Simulation summary

With SevenNet-l3i5+D3(BJ) (machine-learned potential), we obtain for AlLaNbO8Ta [#3] (remark: doubtful: the cell and its end members may not have kept one structure) a formation energy referenced to the P2 phases of LaAlTa2O8 and LaAlNb2O8 of 0.244 meV/atom.